Computed values

According to HISS, B2Al2NAs2P (P1, no. 1) has an electron effective mass of 0.28 m_e. At the DFT (LDA) level, AlGaP2Te6Se2 (P1) shows an electron effective mass of 0.54 m_e. According to DFT-r2SCAN, Mg3ZnSe4 (R-3m) has an electron effective mass of 0.28 m_e. At the LDA+U level, Ba3HfTi2O9 (P-3m1, no. 164) shows an electron effective mass of 0.67 m_e. At the LMBJ level, RbLi2Sb (Amm2, no. 38) shows an electron effective mass of 0.32 m_e. At the BEEF-vdW level, Mg4ZnS2Te3 (Imm2, no. 44) shows an electron effective mass of 0.20 m_e. According to TASK, Fr2K2OBrCl (I4mm, no. 107) has an electron effective mass of 0.43 m_e. At the r2SCAN+D3(BJ)-ATM level, YInV2O8 (I-4, no. 82) (remark: doubtful) shows an electron effective mass of 2.32 m_e.